Computed values

HSEsol gives Bi2O2Se (I4/mmm) a computed VBM–CBM gap of 1.0 eV.
DFT (r2SCAN) gives C3 Hf4 N1 (R-3m) (remark: doubtful: it includes the strain energy of another functional's geometry) a formation energy per atom of -1.4 eV/atom.
DFT (PBE) predicts that Hf1 Si2 Ti1 (P21/m) has a lattice parameter along the a axis of 5.141 Å, a lattice constant b of 3.713 Å, a c lattice constant of 6.750 Å, a ρ of 7.282 g cm⁻³, an average nearest-neighbor distance ⟨d_NN⟩ of 2.537 Å and an interaxial angle β in the conventional cell of 90.96 degrees.
DFT (r2SCAN) predicts that a neutral missing Hg atom in Cd1 Hg3 Te4 (P-43m) (32-atom cell) has an average displacement of first-nearest-neighbor atoms away from the defect site of -0.256 Å and a maximum change in position of a host atom of 0.257 Å.
DFT (PBE) gives Bi substituting for Sn (next to 4 S and 2 Se) in Sn2S3Se (Ima2) (1 in 8) a substitution energy of 0.9 eV.
MS2 predicts that the rock-salt magnesium sulfide(001) surface (Fm-3m) (12.9 Å film) has a VBM depth below vacuum of 5.7 eV.
PBE0@PBE gives Cs at the Rb position in B2 rubidium iodide (1 in 16) a computed largest gap near E_F of 5.285 eV and a computed energy gap between occupied and unoccupied states of 5.285 eV. Measurements on undoped RbI (rocksalt, Fm-3m) find a band gap of 6.1 eV.
DFT (PBEsol) gives HfTiO4 (P21/m) a Hf–neighbour distance averaged over the 7 closest atoms of 2.123 Å.
rev-vdW-DF2 gives Ge2 S1 Se1 (P21/m) an electron band mass of 0.26 m₀.
revTPSS gives Te substituting for I (site 1 of 5) in Pb3BrI5 (P3m1) (1 in 20) (remark: doubtful: it includes the strain energy of another functional's geometry) a substitution energy of 1.9 eV.
SevenNet-0 (machine-learned potential) gives a neutral H interstitial in Cr2 Si2 Th1 (I4/mmm) (25-atom cell, from the pure elements) a defect formation enthalpy ΔH_f of -0.5 eV.
DFT (r2SCAN) gives a neutral W-on-Mo antisite in WMoGe2Si2 (Amm2) (36-atom cell) an average displacement of first-nearest-neighbor atoms away from the defect site of 0.002 Å and a maximum change in position of a host atom of 0.007 Å.
DFT (PBEsol) gives the Ge1 Ni1 Pt1 Si1(110) surface (Pmc21) (9.1 Å film) an average nearest-neighbor distance ⟨d_NN⟩ of 2.329 Å, a film thickness (nucleus to nucleus) of 8.099 Å and a shortest nearest-neighbor distance of 2.256 Å.
DFT (PBEsol) gives a free-standing 2D crystal of 3R-niobium disulfide (1 layer) a density of states N(E) averaged over approximately E_F ± 0.2 eV of 0.905 states/eV per atom.
DFT (PBE) gives the Al2 As1 Ga3 P4(010) surface (Cm) (3.9 Å film) a VBM depth below vacuum of 5.6 eV.
DFT (PBE) predicts that the Ge1 Ni1 Pd1 Si1(010) surface (Pmc21) (18.2 Å film) has a WF of 4.3 eV.
optB86b-vdW gives the (11-20) surface of TaAl (P-6m2) (8.8 Å film) (remark: doubtful: it includes the strain energy of another functional's geometry) an E_surf of 2.3 J/m^2.
DFT (PBEsol) predicts that a neutral Al antisite on the C site (6-fold site) in Al8 C3 N4 (R-3m) (45-atom cell, from the pure elements) has a defect formation enthalpy ΔH_f of 5.3 eV.
DFT (PBEsol) predicts that S substituting for Cl in a sheet of ZrNCl (1 in 8) (remark: doubtful) has a WF of 7.0 eV.
DFT (PBEsol) gives the (11-20) surface of ZrWC2 (P-6m2) (4.6 Å film) an average nearest-neighbor distance ⟨d_NN⟩ of 2.075 Å, a film thickness (nucleus to nucleus) of 3.175 Å and a shortest nearest-neighbor distance of 1.978 Å.
DFT (r2SCAN) predicts that Ge1 Ni4 Si3 (Pm) has a formation energy per atom of -0.4 eV/atom.
DFT (PBE) gives the Pb3 Se1 Te2(001) surface (Immm) (13.4 Å film) a VBM depth below vacuum of 4.5 eV.
DFT (PBEsol) predicts that the (110) surface of VN (F-43m) (4.6 Å film) has a WF of 4.3 eV. Measurements on VN (Fm-3m) find a work function of 3.56 eV.
DFT (PBE) predicts that a neutral missing Nb atom in high-temperature tetragonal niobium oxyphosphate (28-atom cell) has a net spin magnetization integrated over the cell of 5.001 μ_B.
DFT (PBEsol) gives In at the Zn position in ilmenite-type zinc metastannate (R-3) (12.5% In) a lattice parameter along the a axis of 5.355 Å, a c lattice constant of 14.16 Å, an average nearest-neighbor distance at the 6-coordinate dopant site of 2.191 Å and a relative change in volume per atom of 2.363 %.
DFT (r2SCAN) gives N at the O position in cubic perovskite barium zirconate (16.7% N) a net spin magnetization integrated over the cell of 1 μ_B and a maximum site-projected spin moment of 0.719 μ_B.
vdW-DF-C09 predicts that a neutral Se vacancy (site 1 of 3) in In2Ga2Se3Te (P3m1) (32-atom cell, from the pure elements) has a defect formation enthalpy ΔH_f of 2.3 eV.
r²SCAN+D3(BJ) predicts that Zr2TiSnN4Cl4 (Fmm2) has a formation energy per atom of -1.6 eV/atom.
DFT (PBE) predicts that the (010) surface of Ta2O5 (Cmmm) (19.7 Å film) has an electron affinity χ of 4.6 eV. In the lab, Ta2O5 (phase not stated) shows an electron affinity of 3.2 eV.
DFT (r2SCAN) predicts that a free-standing 2D crystal of Bi3 Sb1 Se6 (remark: doubtful) has an electron affinity χ of 4.9 eV.
hybrid DFT (HSE06) gives the Hg1 S1 Se1 Zn1(11-20) surface (P3m1) (6.0 Å film) a computed VBM–CBM gap of 2.5 eV.
DFT-LDA predicts that the (11-20) surface of NaNbO3 (R3c) (5.5 Å film) has an electron affinity χ of 2.7 eV.